Computed values

Calculations on CoPdRu [P3m1, #156] with PET-OMat-S (machine-learned potential) (remark: without LO-TO splitting) yield a highest zone-center phonon of 265 cm⁻¹.
Calculations on Ir2Au3PtFe2 [Pmmm, #47] (-0.8% biaxial strain in the (010) plane) with PBEsol yield a density of states within about 0.2 eV of the Fermi level of 1.013 states/eV per atom, a spin polarisation near the Fermi level of -48.90 %, a largest spin moment on one atom of 3.143 μB, an energy relative to the unstrained cell of 1.590 meV/atom and a mean in-plane stress, positive in tension of -2.091 GPa.
With HSE06, we obtain for ZnAgCr4S8 [F-43m, #216] a density of states within about 0.4 eV of the Fermi level of 0.241 states/eV per atom, a spin polarisation near the Fermi level of 58.53 % and a largest spin moment on one atom of 2.971 μB.
With LDA, we obtain for MgBaS2 [Pmmn, #59] an electron effective mass of 0.46 electron masses.
With r2SCAN, we obtain for Be2C3 [Pnnm, #58] a computed smallest direct gap of 2.506 eV.
Calculations on Mo5Ru3Ni2 [Cm] (at 7.5 GPa) with PET-OMat-S (machine-learned potential) yield a volume of 14 Å³ per atom.
Calculations on TiPt [C2/m, #12] with EAM (force field) yield an energy relative to the P213 structure of -101.9 meV/atom.
With HSE06, we obtain for TiCaP2O8 [C2/m, #12] a volume of 12 Å³ per atom.
With PBEsol, we obtain for Al5CdIr6 [Cmmm, #65] a volume of 14 Å³ per atom.
With PBEsol, we obtain for A-type Y2O3 [P-3m1, #164] (-1% uniaxial strain along [11-20]) a computed band gap of 4.2 eV. Measurements on unstrained Y2O3 (Ia-3) find a band gap of 5.6 eV (approximate).
With LDA, we obtain for WO3 [P4/nmm] (+6.75% shear strain between [100] and [001]) an energy relative to the unstrained cell of 12.18 meV/atom and a shear stress of 4.264 GPa.
Calculations on B3P2As [Pmm2, #25] (at 16 GPa) with HSE06 yield a computed band gap of 1.8 eV.
With PBEsol, we obtain for K2Sn4SeS7 [P1] (+2% biaxial strain in the (010) plane) a computed band gap of 1.5 eV.
With WC, we obtain for Ti2WV3C6 [P-3m1, #164] (on the lattice of Ta3WTi2C6) a density of states within about 0.4 eV of the Fermi level of 0.528 states/eV per atom.
Calculations on ordered SnSe0.5Te0.5 [Pmn2_1, #31] (+1.6% uniaxial strain along [100]) with r2SCAN yield an electron effective mass of 0.22 electron masses.
Calculations on Ga2Al5P7 [R3m] (+2% uniaxial strain along [11-20]) with HSE06 yield a lattice constant a of 3.865 Å, a lattice constant c of 66.02 Å, a density of 2.828 g/cm³, a mean distance to the nearest neighbour of 2.366 Å, a shortest distance from P to its first shell of neighbours of 2.365 Å and a longest distance from P to its first shell of neighbours of 2.384 Å.